Calculated properties

[r²SCAN+rVV10] BaLiSb [#194]: density = 4.66 g/cm³, energy above competing phases = -69 meV/atom, cohesive energy = 3.36 eV/atom